r²SCAN+rVV10 predicts that C24H18CuN8O2 (P-1) has a mean Bader charge (Cu) of 1.11 e, a mean Bader charge (C) of 0.15 e, a mean Bader charge (O) of -1.17 e, a mean Bader charge (N) of -0.50 e and a mean Bader charge (H) of 0.09 e.
DFT-r2SCAN gives intermetallic TaNiPd6 (I4/mmm) a states at Fermi level with spin-orbit coupling of 0.35 per eV per atom.
DFT-r2SCAN gives Nb2Cr4Ge3C3 (C2/c) an electrons per atom (filled shells, Nb 4d) of 4.1, a band centre from the Fermi level (filled shells, Nb 4d) of -3.75 eV, an electrons per atom (filled shells, Cr 3d) of 5.1, a band centre from the Fermi level (filled shells, Cr 3d) of -2.74 eV, an electrons per atom (filled shells, Ge 4s) of 1.4 and a band centre from the Fermi level (filled shells, Ge 4s) of -9.23 eV.
DFT-r2SCAN gives intermetallic Sc3Ag2Al2 (Cmmm) an elastic constant (C44) of 21.7 GPa, an elastic constant (C55) of 75.9 GPa and an elastic constant (C66) of 47.0 GPa.
DFT-r2SCAN gives YAsO3 (R3m) a mean Bader charge (Y) of 2.28 e, a mean Bader charge (As) of 1.73 e and a mean Bader charge (O) of -1.34 e.
DFT-r2SCAN gives CaGa2Sb2O7 (R32) a bulk over shear modulus of 2.81, a longitudinal sound speed of 4.40 km/s, a transverse sound speed of 2.16 km/s, a mean sound speed of 2.43 km/s, a Debye temperature of 288 K and a minimum lattice thermal conductivity of 0.77 W/(m K).
r²SCAN+U+rVV10 gives MnB2I8 (C2/m) a nearest neighbours (B–I) of 2.22 Å and a nearest neighbours (Mn–I) of 2.86 Å.
r²SCAN+U shifted to the HSE06 gap predicts that CaBi2NiO6 (P21/c) has a theoretical onset above band gap of 0.22 eV, an onset of direct absorption at 10 per μm of 2.42 eV, a direct absorption at 589 nm of 0.083 per μm and an efficiency of an ideal solar cell 0.5 μm thick by direct absorption of 17.0 %.